Simulation summary

InAlP2 (#156), (0001) plane strained biaxially by -0.8% / PBEsol / electron effective mass: 0.36 mₑ
PbZnS2 (#115), same cell size and shape as CdZnS2 / SCAN / electron effective mass: 0.43 mₑ
Cs4ClF3 (Pm-3m) / WC / electron effective mass: 0.43 mₑ
NaCaAs (#129) / PBEsol / electron effective mass: 0.19 mₑ